First-principles data

BiNi8CuSn2 in P3m1, #156 by SCAN+rVV10 → DOS within ~0.4 eV of E_F 0.730 states/eV per atom